formula  symmetry  system  method  remark  result  observed
PtCo3Ag3Cu  P-4m2  -  LAK  -  density of electronic states g(E) within roughly 0.2 eV on either side of the Fermi level 0.619 states/eV per atom; DOS spin polarization near EF -65.74 %; largest single-site spin moment (m_max) 2.101 μB  -
CoPdAs  P4/nmm  -  DFT-r2SCAN  -  density of electronic states g(E) within roughly 0.2 eV on either side of the Fermi level 0.198 states/eV per atom  -
Al3Mo2Cu  P4/mmm  -  DFT (LDA)  -  density of electronic states g(E) within roughly 0.2 eV on either side of the Fermi level 0.534 states/eV per atom  -
Zr5MnRh4  P4/mmm  -  DFT-HSE06  doubtful  density of electronic states g(E) within roughly 0.2 eV on either side of the Fermi level 0.517 states/eV per atom  -
Ti4Al3  P6/mmm  uniaxial [11-20] strain of +2%  DFT (LDA)  -  density of electronic states g(E) within roughly 0.2 eV on either side of the Fermi level 0.618 states/eV per atom  -
RuRhNiAg  Cmm2  -  DFT-r2SCAN  -  density of electronic states g(E) within roughly 0.2 eV on either side of the Fermi level 1.270 states/eV per atom; mean carrier speed at the Fermi energy 2.982 10⁵ m/s  -
delta-NbNi3  -  uniaxial [100] strain of -2%  r2SCAN+rVV10  -  density of electronic states g(E) within roughly 0.2 eV on either side of the Fermi level 0.611 states/eV per atom; energy relative to the unstrained structure 4.732 meV atom⁻¹; axial stress under uniaxial loading (tensile positive) -6.315 GPa  -
CeCoSi  P4/nmm  -  DFT (LDA)  -  density of electronic states g(E) within roughly 0.2 eV on either side of the Fermi level 2.343 states/eV per atom; DOS spin polarization near EF 54.22 %; largest single-site spin moment (m_max) 0.475 μB  -
Ni3Co2  C2/c  -  DFT (LDA)  -  density of electronic states g(E) within roughly 0.2 eV on either side of the Fermi level 1.141 states/eV per atom; DOS spin polarization near EF -70.88 %; largest single-site spin moment (m_max) 1.759 μB  -
TaRu  P4/mmm  uniaxial [001] strain of -0.75%  DFT-HSE06  -  density of electronic states g(E) within roughly 0.2 eV on either side of the Fermi level 0.651 states/eV per atom; mean carrier speed at the Fermi energy 7.723 10⁵ m/s  -
Rb2AgF5  P4/mmm  uniaxial [100] strain of -1.5%  PBEsol+D3(BJ)  -  density of electronic states g(E) within roughly 0.2 eV on either side of the Fermi level 0.626 states/eV per atom  -
HfTaSe4  P-3m1  -  DFT-r2SCAN  -  density of electronic states g(E) within roughly 0.2 eV on either side of the Fermi level 0.388 states/eV per atom  -
CoGe2  P42/mnm  -  DFT (LDA)  -  density of electronic states g(E) within roughly 0.2 eV on either side of the Fermi level 0.492 states/eV per atom  -
La2ZnSb4  P-4m2  -  WC  -  density of electronic states g(E) within roughly 0.2 eV on either side of the Fermi level 0.387 states/eV per atom  -
Ag5Cu3  P2/m  -0.8% (001) biaxial strain  DFT-r2SCAN  -  density of electronic states g(E) within roughly 0.2 eV on either side of the Fermi level 0.289 states/eV per atom; energy relative to the unstrained structure 1.041 meV atom⁻¹; average of the two in-plane principal stresses (tension taken as positive) -1.197 GPa  -
L21 MnCo2Si  -  +1.2% (001) biaxial strain  DFT-HSE06  -  density of electronic states g(E) within roughly 0.2 eV on either side of the Fermi level 0.214 states/eV per atom; DOS spin polarization near EF 58.94 %; largest single-site spin moment (m_max) 3.455 μB  unstrained MnCo2Si (Heusler, Fm-3m): ordered moment 3.57 μB (for Mn)
NiAgSn2  P21/m  at the lattice parameters of NiCuSn2  HSE12s  -  density of electronic states g(E) within roughly 0.2 eV on either side of the Fermi level 0.261 states/eV per atom  -
CaMgCu2As2  P-3m1  at the lattice parameters of CaMgCu2P2  PBEsol+D3(BJ)  -  density of electronic states g(E) within roughly 0.2 eV on either side of the Fermi level 0.089 states/eV per atom  -
Pt5Cu  P-62m  strained +1.8% in shear between [0001] and [1-100]  DFT-HSE06  -  density of electronic states g(E) within roughly 0.2 eV on either side of the Fermi level 1.192 states/eV per atom; energy relative to the unstrained structure 0.516 meV atom⁻¹; τ 0.566 GPa  -
Nb5Se4  I4/m  -  r2SCAN+SOC  -  density of electronic states g(E) within roughly 0.2 eV on either side of the Fermi level 0.514 states/eV per atom  -
U3Si  I4/mmm  initial symmetry C2/m  DFT-HSE06  -  density of electronic states g(E) within roughly 0.2 eV on either side of the Fermi level 1.109 states/eV per atom; ΔE relative to Fmmm 0.000 meV atom⁻¹  -
Sc5Pt4Si  P4/mmm  -  r2SCAN+rVV10  doubtful  density of electronic states g(E) within roughly 0.2 eV on either side of the Fermi level 0.466 states/eV per atom  -
BaHgSn  P63/mmc  -  SG4  doubtful  density of electronic states g(E) within roughly 0.2 eV on either side of the Fermi level 0.151 states/eV per atom  -
LaYMgAl  P4mm  at the lattice parameters of LaYAgAl  DFT (LDA)  -  density of electronic states g(E) within roughly 0.2 eV on either side of the Fermi level 0.894 states/eV per atom  -
Sc2Ti2BiSb  I4mm  -  r2SCAN+SOC  -  density of electronic states g(E) within roughly 0.2 eV on either side of the Fermi level 1.096 states/eV per atom  -
NiPd2Sn4  Cm  -1.5% (010) biaxial strain  DFT-PBEsol  -  density of electronic states g(E) within roughly 0.2 eV on either side of the Fermi level 0.384 states/eV per atom; energy relative to the unstrained structure 4.109 meV atom⁻¹; average of the two in-plane principal stresses (tension taken as positive) -2.284 GPa  -
Fe3Si2  R-3m  -  DFT-PBEsol  -  density of electronic states g(E) within roughly 0.2 eV on either side of the Fermi level 0.735 states/eV per atom; DOS spin polarization near EF -52.62 %; largest single-site spin moment (m_max) 1.574 μB; E_MCA (positive: easy axis, negative: easy plane) 0.089 meV atom⁻¹; magnetocrystalline anisotropy energy density (positive for an easy axis) 1.177 MJ/m³; orbital magnetic moment of the most magnetic element 0.047 μB  -
Sn5GeC4  Cm  -  DFT-r2SCAN  -  density of electronic states g(E) within roughly 0.2 eV on either side of the Fermi level 0.165 states/eV per atom  -
Ti3Se4  C2/m  uniaxial [001] strain of -0.75%  DFT-PBEsol  -  density of electronic states g(E) within roughly 0.2 eV on either side of the Fermi level 0.832 states/eV per atom; DOS spin polarization near EF 18.01 %; largest single-site spin moment (m_max) 0.308 μB; energy relative to the unstrained structure 0.157 meV atom⁻¹; axial stress under uniaxial loading (tensile positive) -0.376 GPa  -
Ge2C3  R3m  at 2 GPa  DFT-r2SCAN  -  density of electronic states g(E) within roughly 0.2 eV on either side of the Fermi level 0.133 states/eV per atom  -
NbRu5Ge4  P4/mmm  -  DFT (LDA)  -  density of electronic states g(E) within roughly 0.2 eV on either side of the Fermi level 0.422 states/eV per atom  -
alpha-TiCl3  R-3  on the lattice of CrCl3  r2SCAN+rVV10  -  density of electronic states g(E) within roughly 0.2 eV on either side of the Fermi level 0.688 states/eV per atom; DOS spin polarization near EF 100 %; largest single-site spin moment (m_max) 0.863 μB  -